First-principles data

According to r2SCAN+rVV10, Cr substituting for V in Li3VOF5 (P1) (1 in 4) has a theoretical widest gap near the Fermi level of 1.291 eV and a theoretical gap between filled and empty levels of 0.627 eV.
According to rMS-RPBEl, cubic V6GeAs (Pm-3) (remark: doubtful: it includes the strain energy of another functional's geometry) has an energy of mixing from V3Ge and V3As in the Pm-3n structure of -6.943 meV/atom.
At the r2SCAN level, hexagonal BaTiBi3 (10-10) (P6_3/mmc) (film 19.5 angstroms in thickness) shows a work function of 3.7 eV.
According to r2SCAN, Li substituting for Cu in Cu3Ge (P63/mmc) (1 in 18) has a density of states within about 0.4 eV of the Fermi level of 0.261 states/eV per atom.
According to r2SCAN, the (100) surface of Cd2HgS2Te (I-4m2) (8.6 Å film) has a surface energy of 0.3 J/m².
At the B1WC level, trigonal CdHg5Te6 (P3m1) shows a theoretical gap between filled and empty levels of 0.000 eV.
At the PBEsol level, a (100)-oriented slab of TiCo4Ge6 (approximately 9 Å thick, indexed in the unit cell of the ordered structure) shows a lattice constant a of 6.066 Å, a lattice constant b of 8.483 Å, a mean distance to the nearest neighbour of 2.318 Å and a height between the outermost atoms of 8.071 Å.
According to PET-OMat-S (machine-learned potential), Cd replacing In (CdIn) (site 2 of 3) in monoclinic In3Al4As5Sb2 (Cm) (substitution level 1/9) has a substitution energy of 0.6 eV.
At the HSE06 level, Sr2CoNbO6 (Fm-3m) shows a theoretical widest gap near the Fermi level of 3.653 eV and a theoretical gap between filled and empty levels of 3.653 eV.
At the PBEsol level, rhombohedral YHfP2 (R-3m) shows an elastic Debye temperature of 404.4 K.
At the r2SCAN level, RhZn2Ga (P63/mmc) shows a lattice constant a of 4.184 Å and a lattice constant c of 7.972 Å.
At the optB88-vdW level, monoclinic Sc6Te3S2 (C2) shows a density of states within about 0.4 eV of the Fermi level of 0.683 states/eV per atom.
At the HSE06 level, tetragonal MgLa2Pd3As4 (P-4m2) shows a density of states within about 0.4 eV of the Fermi level of 0.274 states/eV per atom.
At the PBEsol level, β-Co2As2O7 (110) (film 14.9 angstroms in thickness) (remark: doubtful: the cells may differ in a second way, such as a distortion that only some of them made, so their differences needn't come from the stated change) shows a surface energy of 0.6 J/m².
According to PET-OMat-S (machine-learned potential), monoclinic Fe5Sn (C2/m) has a lowest optical phonon at the zone centre (negative if imaginary) of 124.0 cm⁻¹.
At the PBEsol level, Mg6RhBi2 (P-62m) (remark: doubtful) shows a density of states within about 0.2 eV of the Fermi level of 0.278 states/eV per atom.
According to r2SCAN, a neutral missing N atom (VN) in tetragonal Y4CNO2 (I4/mmm) (calculated in a cell of 32 atoms) has a density of states within about 0.4 eV of the Fermi level of 0.217 states/eV per atom.
According to HSE06, monoclinic Mg3ZnHf4N8 (C2) has an energy of formation of -1.3 eV per atom.
At the PBEsol level, trigonal KCaSbI6 (P312) shows a lowest optical phonon at the zone centre (negative if imaginary) of 10.44 cm⁻¹, a mean electronic relative permittivity of 4.389, a long-wavelength refractive index (mean over directions) of 2.095 and a birefringence (extraordinary less ordinary index) of -0.147.
According to vdW-DF, S replacing O (SO) (site 1 of 3) in double perovskite MgLa2HfO6 (substitution level 1/24) (remark: doubtful: it includes the strain energy of another functional's geometry) has a substitution energy of 3.9 eV.
According to MACE-MPA-0 (machine-learned potential), a neutral vanadium-on-S antisite (site 6 of 6) in trigonal Mo3VS6Se2 (P3m1) (relative to the pure elements, supercell of 36 atoms) (remark: doubtful: it includes the strain energy of another functional's geometry) has a defect formation energy of 3.5 eV.
At the r2SCAN level, trigonal Nb3VN4 (11-20) (P3m1) (film 6.2 angstroms in thickness) (remark: doubtful: the gap is so narrow that the bands may be crossed or inverted) shows a theoretical band gap of 0.1 eV.
At the r2SCAN-L level, Au substituting for Si in BaSi2 (P6/mmm) (1 in 24) (remark: doubtful: the cells may differ in a second way, such as a distortion that only some of them made, so their differences needn't come from the stated change) shows a density of states within about 0.4 eV of the Fermi level of 0.475 states/eV per atom.
At the HSE06 level, Cs replacing K (CsK) in monoclinic KReO4 (C2/c) (substitution level 1/4) shows a theoretical widest gap near the Fermi level of 5.465 eV and a theoretical gap between filled and empty levels of 5.465 eV.